First-principles data

Formula & Symmetry & Method & Remark & Result \\
\hline
ScBiO3 & R3m & r²SCAN & signs depend on the cell's orientation & second harmonic generation (SHG) coefficient d33 -6.52 pm/V; second harmonic generation (SHG) coefficient d31 -6.17 pm/V; second harmonic generation (SHG) coefficient d22 0.47 pm/V \\
Sr2Ca2BiSbO & I4mm & r²SCAN & signs depend on the cell's orientation & second harmonic generation (SHG) coefficient d33 2.94 pm/V; second harmonic generation (SHG) coefficient d31 0.44 pm/V \\
In2Zn2O5 & R3m & r²SCAN & signs depend on the cell's orientation & second harmonic generation (SHG) coefficient d22 1.55 pm/V; second harmonic generation (SHG) coefficient d33 -1.42 pm/V; second harmonic generation (SHG) coefficient d31 -0.11 pm/V \\
LiAlSi2O6·H2O & P1 & r²SCAN & signs depend on the cell's orientation & second harmonic generation (SHG) coefficient d12 0.03 pm/V; second harmonic generation (SHG) coefficient d23 0.02 pm/V; second harmonic generation (SHG) coefficient d31 0.01 pm/V; second harmonic generation (SHG) coefficient d14 0.01 pm/V \\
Ca4SbPO & I4mm & r²SCAN & signs depend on the cell's orientation & second harmonic generation (SHG) coefficient d33 4.74 pm/V; second harmonic generation (SHG) coefficient d31 -1.76 pm/V \\
AlAsS4 & I222 & r²SCAN & signs depend on the cell's orientation & second harmonic generation (SHG) coefficient d14 10.5 pm/V \\
Sr4GeSe5 & I4 & r²SCAN & signs depend on the cell's orientation & second harmonic generation (SHG) coefficient d33 20.5 pm/V; second harmonic generation (SHG) coefficient d31 7.03 pm/V \\
Al5P3S3 & Pmm2 & r²SCAN & signs depend on the cell's orientation & second harmonic generation (SHG) coefficient d32 -10.6 pm/V; second harmonic generation (SHG) coefficient d31 9.88 pm/V; second harmonic generation (SHG) coefficient d33 3.07 pm/V \\